Computed values

With DFT (r2SCAN), we obtain for Ti6CuGe [Pm-3] a net spin moment of 0.0 μ_B/atom. With DFT-PBEsol, we obtain for S$_3$Sb$_2$ [P2$_1$/m, No. 11] a net spin moment of 0.0 μ_B/atom. Calculations on ordered W$_{0.5}$Mo$_{0.5}$O$_3$ [P4mm, No. 99] with r²SCAN+D4 yield a net spin moment of 0.0 μ_B/atom. With DFT (r2SCAN), we obtain for ThRhSi [P63/mmc] a net spin moment of 0.0 μ_B/atom.